Computed values

C7H8O2Se (P-1) by rVV10 (remark: doubtful) → hole effective mass (harmonic mean over directions) 2.799 m0
PbZn3SSe3 (Pmm2, no. 25), +1.5% strain applied along the [010] axis by GLLB-SC (remark: doubtful) → hole effective mass (harmonic mean over directions) 0.778 m0
Zr2Se5S (Pm, no. 6) by GAM → hole effective mass (harmonic mean over directions) 0.440 m0
C6H13ClN2 (Cmc21), at 2 GPa by r2SCAN+D4 (remark: doubtful) → hole effective mass (harmonic mean over directions) 5.799 m0
SnS2 (R-3m, no. 166), at 3 GPa by r2SCAN+D3(BJ) → hole effective mass (harmonic mean over directions) 0.623 m0
XeF2 (I4/mmm, no. 139), +1.5% strain applied along the [001] axis by rVV10 → hole effective mass (harmonic mean over directions) 1.415 m0, E_strain 0.678 meV atom⁻¹, uniaxial stress (+ tensile, − compressive) 0.699 GPa
Rb3AgH4 (Imm2, no. 44) by N12-SX (remark: doubtful) → hole effective mass (harmonic mean over directions) 1.215 m0
cubic perovskite RbCaH3, +2.4% (001) biaxial strain, out-of-plane dimension fixed by DFT (r2SCAN) (remark: doubtful) → hole effective mass (harmonic mean over directions) 1.908 m0